{"formula": "a single Rh adatom on Si(100)-(2×1), with one F on each dimer atom", "case": "including any reaction with the surface", "xc": "HSE06+D3(BJ)//r2SCAN+rVV10", "remark": "the same calculation in r2SCAN+rVV10 missed its lab check; an atom lies within the surface; it reacts with the surface, and a lower structure may well be missing", "binding energy relative to the free atom (positive = bound) [eV]": 4.46}
{"formula": "single Co atom adsorbed on TiN(111) with a complete O overlayer at the bulk-continuation N sites", "case": "adsorbed without reacting with the surface", "xc": "r2SCAN+rVV10", "remark": "this method missed its lab check; an idealized termination", "binding energy relative to the free atom (positive = bound) [eV]": 2.86}
{"formula": "single platinum atom supported on bare α-Al2O3(0001)", "case": "adsorbed without reacting with the surface", "xc": "r2SCAN+rVV10", "remark": "this method missed its lab check", "binding energy relative to the free atom (positive = bound) [eV]": 2.45}
{"formula": "isolated Ni adatom on Ru(0001)", "case": "adsorbed without reacting with the surface", "xc": "RPBE", "remark": "the same calculation in r2SCAN+rVV10 missed its lab check", "binding energy relative to the free atom (positive = bound) [eV]": 3.60}
{"formula": "a single W adatom on a free monolayer of MoS2, with one top S in 16 missing", "case": "unreacted with the surface", "xc": "PBEsol", "remark": "the same calculation in r2SCAN+rVV10 missed its lab check", "binding energy relative to the free atom (positive = bound) [eV]": 5.47}
{"formula": "single Mo adatom on α-cristobalite SiO2(101) with 4.9 single silanols per nm²", "case": "adsorbed without reacting with the surface", "xc": "r2SCAN+rVV10", "remark": "this method missed its lab check; rests on an intact structure that is metastable against reacting with the surface", "binding energy relative to the free atom (positive = bound) [eV]": 0.38}
{"formula": "a single Cu adatom on bare Ge(100), with buckled dimers (p(2×2))", "case": "unreacted with the surface", "xc": "HSE06+D3(BJ)//r2SCAN+rVV10", "remark": "the same calculation in r2SCAN+rVV10 missed its lab check; an atom lies within the surface", "binding energy relative to the free atom (positive = bound) [eV]": 2.56}
{"formula": "one Ta adatom on the clean monoclinic HfO2(-111) surface", "case": "adsorbed without reacting with the surface", "xc": "r2SCAN+rVV10", "remark": "this method missed its lab check; rests on an intact structure that is metastable against reacting with the surface", "binding energy relative to the free atom (positive = bound) [eV]": 3.57}